DFT results

| crystal | symmetry | system | theory | formation enthalpy [eV] |
|---|---|---|---|---|
| MoZr$_{3}$Hf$_{2}$N$_{6}$ | P31m, #157 | neutral antisite Mo on the Hf sublattice, 36-atom supercell, referenced to the pure elements | PBEsol | 3.4 |
| La2PTe | R3m | neutral Te-on-P antisite, 28-atom cell, from the pure elements | r2SCAN | 0.3 |
| Pt$_{2}$TiSSe$_{5}$ | P3m1, #156 | neutral Se vacancy (site 2 of 5), 36-atom supercell, referenced to the pure elements | rVV10 | 1.7 |
| Sc3Ni4Ge2Si2 | Immm | neutral Ge-on-Si antisite, 33-atom cell, from the pure elements | r2SCAN+rVV10 | 0.5 |